DFT results

r2SCAN+rVV10 run on V2OSe2 (I4/mmm, No. 139) finished: shear modulus = 37 GPa, Young's modulus = 88 GPa
PBE run on AlF3 (Pm-3m), no spin finished: shear modulus = 76 GPa, Young's modulus = 188 GPa
r2SCAN run on NaLaBe4N4 (I422, No. 97) finished: shear modulus = 65.1 GPa, Young's modulus = 166 GPa
r2SCAN run on W3MnB4 (Pmm2, No. 25) finished: shear modulus = 207.3 GPa, Young's modulus = 511 GPa
r2SCAN+rVV10 run on Tl2Bi2SnS6 (P-31m, No. 162) finished: shear modulus = 18 GPa, Young's modulus = 47 GPa
r2SCAN run on EuCu5 (P6/mmm, No. 191) finished: shear modulus = 41 GPa, Young's modulus = 109 GPa
r2SCAN run on TaW2ReB4 (Pmm2, No. 25) finished: shear modulus = 167 GPa, Young's modulus = 431 GPa
r2SCAN run on antifluorite Rb2O finished: shear modulus = 11 GPa, Young's modulus = 28 GPa
r2SCAN run on C14 YMg2 (P63/mmc, No. 194) finished: shear modulus = 27 GPa, Young's modulus = 68 GPa
r2SCAN run on KNaHfO3 (C2/c, No. 15) finished: shear modulus = 25.4 GPa, Young's modulus = 66 GPa
r2SCAN run on Ti2SnB2 (P-6m2) finished: shear modulus = 134 GPa, Young's modulus = 316 GPa
r2SCAN run on Li2Si2O5 (C2/c, No. 15) finished: shear modulus = 53 GPa, Young's modulus = 132 GPa; vs expt.: Li2Si2O5 (amorphous): shear modulus 30 GPa, Young's modulus 81.1 GPa